| compound | symmetry | case | theory | remark | result |
|---|---|---|---|---|---|
| CaMnOS | Cmc21 | (100) surface, 5.6 Å film | HSE06 | not the ground state | calculated band gap Eg 2.23 eV |
| Zr₃TaN₂ | Cmcm, orthorhombic | - | r2SCAN+D3(BJ) | - | DOS within ~0.4 eV of EF 0.405 states/eV per atom |
| InAl3N4 | Cmmm | Cd substituting for In, 1 in 4 | r²SCAN | doubtful | total spin magnetic moment of the cell 0.432 μ_B; max. atomic spin moment ms 0.052 μ_B |
| Zr₄Cu₂Au₂AlGa₃ | Cmm2, orthorhombic | - | LDA | doubtful: it includes the strain energy of another functional's geometry | enthalpy of formation -0.50 eV atom⁻¹ |
| matlockite-type BaFI | P4/nmm | neutral I vacancy, 24-atom cell | PBEsol | doubtful | total spin magnetic moment of the cell 1 μ_B |
| Y₃GaN | Pm-3m, cubic | - | HISS | - | DOS within ~0.4 eV of EF 0.355 states/eV per atom |
| ordered Ta₀.₈Nb₀.₂Mo | P4/mmm, tetragonal | - | PBEsol | - | bulk modulus B0 244 GPa |
| Na₂AcSbTe₄ | P2/m, monoclinic | - | HSE06 | - | calculated largest eigenvalue gap in the neighborhood of the Fermi level 1.255 eV; calculated E_gap (HOMO-LUMO) 1.255 eV |
| SrCuMnTe₃ (0 1 0) | P2₁/m, monoclinic | 8.3 Å thick film | r²SCAN | - | DOS within ~0.2 eV of EF 0.318 states/eV per atom; spin polarization near EF 96.00 %; max. atomic spin moment ms 4.242 μ_B |
| Cu3Au-type Pd₃Sn | - | manganese-on-tin substitution, substitution level 1/8 | r2SCAN+rVV10 | - | substitutional energy 0.77 eV |
| Ag₂GaAlO₄ | I-4, tetragonal | zinc-on-gallium substitution, substitution level 1/4 | r2SCANh | - | calculated largest eigenvalue gap in the neighborhood of the Fermi level 1.240 eV; calculated E_gap (HOMO-LUMO) 0.000 eV; total spin magnetic moment of the cell 1 μ_B; max. atomic spin moment ms 0.108 μ_B |
| Mn₃Pt (1 1 1) | Pm-3m, cubic | 6.2 Å thick film | r²SCAN | - | DOS within ~0.2 eV of EF 1.009 states/eV per atom; spin polarization near EF -26.10 %; max. atomic spin moment ms 3.659 μ_B |